First-principles data

crystal; symmetry; case; functional; average surface formation energy [J m⁻²]; azimuthally averaged mean surface stress (tensile > 0) [N/m]
rhombohedral Ag2InPtSc4(0001) surface; R-3m; half a plane of Ag termination above Sc; r²SCAN; 1.39; 1.6
tetragonal Cr3NPt(1 0 1) surface; P-4m2; 2 Cr termination above CrPtN and, on the other side, CrPtN termination above 2 Cr; r²SCAN; 2.30; 1.7
tetragonal Cr5Ge3(1 0 1) surface; I4/mcm; half a plane of Cr termination above Cr and Ge and, on the other side, half a plane of Cr termination above Ge; r²SCAN; 1.09; 0.9
HgIn4As4Se; R3m; (0001) surface, ending in half a plane of Hg over As and, on the other side, ending in half a plane of Hg over Se; r2SCAN+rVV10; 0.77; 0.6